Simulation summary

formula & case & functional & remark & reaction energy (each species adsorbed separately) [eV] \\
\hline
the reaction H2O* → OH* + H* on Mo(110) precovered with 10.7 O per nm² & 1.12 nm² cell & r2SCAN+rVV10//rev-vdW-DF2 & not checked against measurements; the layer rearranges into a lower form than its reference; the layer has a lower arrangement that the search missed & -1.07 \\